| formula | case | method | remark | result |
|---|---|---|---|---|
| gas-phase reaction Zr(NMe2)4(NH3) → Zr(NMe2)4 + NH3 | - | a collision-limit estimate on ωB97M(2)//PBE0-D3(BJ) | not checked against measurements | log10 of an upper bound on the high-pressure rate constant in s⁻¹ (200 °C) 12.8 |
| gas-phase reaction Fe(iPr-amd)3 → Fe(iPr-amd)2 + iPr-amd | iPr-amd: N,N'-diisopropylacetamidinato | a collision-limit estimate on ωB97M(2)//PBE0-D3(BJ) | not checked against measurements; a ground state's spin is unsure | log10 of an upper bound on the high-pressure rate constant in s⁻¹ (200 °C) 2.7; log10 of an upper bound on the high-pressure rate constant in s⁻¹ (300 °C) 6.1; log10 of an upper bound on the high-pressure rate constant in s⁻¹ (400 °C) 8.5 |
| gas-phase reaction Ga(dmap)3 → Ga(dmap)2 + dmap | dmap: 1-dimethylamino-2-propoxo | a collision-limit estimate on PBE0-D3(BJ) | not checked against measurements | log10 of an upper bound on the high-pressure rate constant in s⁻¹ (200 °C) -19.1; log10 of an upper bound on the high-pressure rate constant in s⁻¹ (300 °C) -12.0; log10 of an upper bound on the high-pressure rate constant in s⁻¹ (400 °C) -6.9 |
| gas-phase reaction ZnCl(NSi2H6) → ZnCl + NSi2H6 | NSi2H6: disilylamido | a collision-limit estimate on ωB97M-V//PBE0-D3(BJ) | not checked against measurements | log10 of an upper bound on the high-pressure rate constant in s⁻¹ (200 °C) -22.6; log10 of an upper bound on the high-pressure rate constant in s⁻¹ (300 °C) -15.4; log10 of an upper bound on the high-pressure rate constant in s⁻¹ (400 °C) -10.3 |
| the gas-phase reaction NbO(NEtMe)3 → NbO(NEtMe)2 + NEtMe | - | a collision-limit estimate on ωB97M-V//PBE0-D3(BJ) | not checked against measurements | log10 of an upper bound on the high-pressure rate constant in s⁻¹ (200 °C) -17.1; log10 of an upper bound on the high-pressure rate constant in s⁻¹ (300 °C) -10.5; log10 of an upper bound on the high-pressure rate constant in s⁻¹ (400 °C) -5.8 |
| gas-phase reaction GeH2(CO) → GeH2 + CO | - | a collision-limit estimate on ωB97M-V//PBE0-D3(BJ) | not checked against measurements | log10 of an upper bound on the high-pressure rate constant in s⁻¹ (200 °C) 9.8; log10 of an upper bound on the high-pressure rate constant in s⁻¹ (300 °C) 11.0; log10 of an upper bound on the high-pressure rate constant in s⁻¹ (400 °C) 11.8 |
| the gas-phase reaction TiF(OMe)3 → TiF(OMe)2 + OMe | - | a collision-limit estimate on CCSD(T)//PBE0-D3(BJ) | not checked against measurements | log10 of an upper bound on the high-pressure rate constant in s⁻¹ (200 °C) -24.6; log10 of an upper bound on the high-pressure rate constant in s⁻¹ (300 °C) -16.8; log10 of an upper bound on the high-pressure rate constant in s⁻¹ (400 °C) -11.3 |
| gas-phase reaction MgI2 → MgI + I | - | a collision-limit estimate on ωB97M-V//PBE0-D3(BJ) | not checked against measurements | log10 of an upper bound on the high-pressure rate constant in s⁻¹ (200 °C) -19.0; log10 of an upper bound on the high-pressure rate constant in s⁻¹ (300 °C) -12.8; log10 of an upper bound on the high-pressure rate constant in s⁻¹ (400 °C) -8.4 |
| gas-phase reaction InMe2Cl → InMe2 + Cl | - | a collision-limit estimate on PBE0-D3(BJ) | not checked against measurements | log10 of an upper bound on the high-pressure rate constant in s⁻¹ (200 °C) -29.2; log10 of an upper bound on the high-pressure rate constant in s⁻¹ (300 °C) -21.1; log10 of an upper bound on the high-pressure rate constant in s⁻¹ (400 °C) -15.4 |
| the gas-phase reaction CoCp(vtms)(CO) → CoCp(CO) + SiMe3(vinyl) | vtms: vinyltrimethylsilane | a collision-limit estimate on r2SCAN-D4//PBE0-D3(BJ) | not checked against measurements | log10 of an upper bound on the high-pressure rate constant in s⁻¹ (200 °C) 5.2; log10 of an upper bound on the high-pressure rate constant in s⁻¹ (300 °C) 8.0; log10 of an upper bound on the high-pressure rate constant in s⁻¹ (400 °C) 9.9 |
| the gas-phase reaction AlCl(OH)2 → Al(OH)2 + Cl | - | a collision-limit estimate on r2SCAN-D4//PBE0-D3(BJ) | not checked against measurements | log10 of an upper bound on the high-pressure rate constant in s⁻¹ (200 °C) -37.2; log10 of an upper bound on the high-pressure rate constant in s⁻¹ (300 °C) -27.8; log10 of an upper bound on the high-pressure rate constant in s⁻¹ (400 °C) -21.3 |
| gas-phase reaction CBr → C + Br | - | a collision-limit estimate on ωB97M(2)//PBE0-D3(BJ) | not checked against measurements | log10 of an upper bound on the high-pressure rate constant in s⁻¹ (200 °C) -20.3; log10 of an upper bound on the high-pressure rate constant in s⁻¹ (300 °C) -14.1; log10 of an upper bound on the high-pressure rate constant in s⁻¹ (400 °C) -9.8 |
| gas-phase reaction Ti(MeCp)(OH)3 → Ti(MeCp)(OH)2 + OH | - | a collision-limit estimate on ωB97M-V//PBE0-D3(BJ) | not checked against measurements | log10 of an upper bound on the high-pressure rate constant in s⁻¹ (200 °C) -23.8; log10 of an upper bound on the high-pressure rate constant in s⁻¹ (300 °C) -16.5; log10 of an upper bound on the high-pressure rate constant in s⁻¹ (400 °C) -11.4 |
| the gas-phase reaction Si(nBu)(NMe2)3 → Si(NMe2)3 + nBu | - | a collision-limit estimate on PBE0-D3(BJ) | not checked against measurements | log10 of an upper bound on the high-pressure rate constant in s⁻¹ (200 °C) -17.6; log10 of an upper bound on the high-pressure rate constant in s⁻¹ (300 °C) -10.8; log10 of an upper bound on the high-pressure rate constant in s⁻¹ (400 °C) -6.0 |
| the gas-phase reaction BMe(NMe2)2 → B(NMe2)2 + Me | - | a collision-limit estimate on CCSD(T)//PBE0-D3(BJ) | not checked against measurements | log10 of an upper bound on the high-pressure rate constant in s⁻¹ (200 °C) -27.3; log10 of an upper bound on the high-pressure rate constant in s⁻¹ (300 °C) -19.3; log10 of an upper bound on the high-pressure rate constant in s⁻¹ (400 °C) -13.7 |
| gas-phase reaction MnCp(CO)2(SMe2) → MnCp(CO)2 + Me2S | - | a collision-limit estimate on r2SCAN-D4//PBE0-D3(BJ) | not checked against measurements; a ground state's spin is unsure | log10 of an upper bound on the high-pressure rate constant in s⁻¹ (200 °C) 3.4; log10 of an upper bound on the high-pressure rate constant in s⁻¹ (300 °C) 6.3; log10 of an upper bound on the high-pressure rate constant in s⁻¹ (400 °C) 8.3 |
| gas-phase reaction Mg(SiH3)2 → Mg(SiH3) + SiH3 | - | a collision-limit estimate on ωB97M(2)//PBE0-D3(BJ) | not checked against measurements | log10 of an upper bound on the high-pressure rate constant in s⁻¹ (200 °C) -9.4; log10 of an upper bound on the high-pressure rate constant in s⁻¹ (300 °C) -4.8; log10 of an upper bound on the high-pressure rate constant in s⁻¹ (400 °C) -1.5 |
| the gas-phase reaction GaH(NMe2)2 → Ga(NMe2)2 + H | - | a collision-limit estimate on ωB97M-V//PBE0-D3(BJ) | not checked against measurements | log10 of an upper bound on the high-pressure rate constant in s⁻¹ (200 °C) -21.3; log10 of an upper bound on the high-pressure rate constant in s⁻¹ (300 °C) -14.6; log10 of an upper bound on the high-pressure rate constant in s⁻¹ (400 °C) -10.0 |
| gas-phase reaction Cu(mmp)2 → Cu(mmp) + mmp | mmp: 1-methoxy-2-methyl-2-propoxo | a collision-limit estimate on r2SCAN-D4//PBE0-D3(BJ) | not checked against measurements | log10 of an upper bound on the high-pressure rate constant in s⁻¹ (200 °C) -16.2; log10 of an upper bound on the high-pressure rate constant in s⁻¹ (300 °C) -9.6; log10 of an upper bound on the high-pressure rate constant in s⁻¹ (400 °C) -5.0 |
| gas-phase reaction TaF4(OSiMe3) → TaF4 + OSiMe3 | - | a collision-limit estimate on CCSD(T)//PBE0-D3(BJ) | not checked against measurements | log10 of an upper bound on the high-pressure rate constant in s⁻¹ (200 °C) -40.5; log10 of an upper bound on the high-pressure rate constant in s⁻¹ (300 °C) -30.1; log10 of an upper bound on the high-pressure rate constant in s⁻¹ (400 °C) -22.8 |
| gas-phase reaction TaCl3(NH2)2 → TaCl3(NH2) + NH2 | - | a collision-limit estimate on PBE0-D3(BJ) | not checked against measurements | log10 of an upper bound on the high-pressure rate constant in s⁻¹ (200 °C) -18.8; log10 of an upper bound on the high-pressure rate constant in s⁻¹ (300 °C) -12.3; log10 of an upper bound on the high-pressure rate constant in s⁻¹ (400 °C) -7.7 |
| gas-phase reaction Se(NH2)2 → Se(NH2) + NH2 | - | a collision-limit estimate on PBE0-D3(BJ) | not checked against measurements | log10 of an upper bound on the high-pressure rate constant in s⁻¹ (200 °C) -6.4; log10 of an upper bound on the high-pressure rate constant in s⁻¹ (300 °C) -2.0; log10 of an upper bound on the high-pressure rate constant in s⁻¹ (400 °C) 1.0 |
| gas-phase reaction Mn(CF3)(CO)5 → Mn(CF3)(CO)4 + CO | - | a collision-limit estimate on CCSD(T)//PBE0-D3(BJ) | not checked against measurements | log10 of an upper bound on the high-pressure rate constant in s⁻¹ (200 °C) 0.8; log10 of an upper bound on the high-pressure rate constant in s⁻¹ (300 °C) 3.7; log10 of an upper bound on the high-pressure rate constant in s⁻¹ (400 °C) 5.7 |
| gas-phase reaction [Ga(NH2)]2 → 2 Ga(NH2) | - | a collision-limit estimate on r2SCAN-D4//PBE0-D3(BJ) | not checked against measurements | log10 of an upper bound on the high-pressure rate constant in s⁻¹ (200 °C) 7.9; log10 of an upper bound on the high-pressure rate constant in s⁻¹ (300 °C) 9.6; log10 of an upper bound on the high-pressure rate constant in s⁻¹ (400 °C) 10.8 |